We ran LC-ωPBE on Ge4SeTe3 in Cm and found that its calculated widest gap near the Fermi level is 4.141 eV and its calculated gap between filled and empty levels is 4.141 eV. We ran PET-OMat-S (machine-learned potential) on a Mo-on-Sn substitution in L12 Pt₃Sn (1 in 8) and found that its substitution energy is 0.89 eV.